Computed values

## Y4Au3Li (P4/mmm), +2.4% equibiaxial strain in (001), other strain components zero
HSE06 results
calculated electronic band gap: 0.0 eV

## Nb2AuC (R-3m)
HSE06 results
calculated electronic band gap: 0.0 eV